DFT results

DD-PBE0 on HSE06 geometries predicts that C on O's site next to Ca on Al's site in α-Al2O3 (R-3c) (charge 0, spin 1/2, about C1 symmetry, nucleus: O with 1 C at 1.51 Å and 3 Al at 1.86 to 2.20 Å, 1.51 Å from the atom with the most spin) (remark: this charge is never the stable one) has an isotropic hyperfine parameter a for ¹⁷O of -8.04 MHz, a ¹⁷O dipolar hyperfine coupling T (A∥ = a_iso + 2T) of -10.6 MHz, a ¹⁷O quadrupolar coupling constant C_Q of -9.15 MHz and an atomic spin population (Voronoi partitioning) of 0.052 electrons.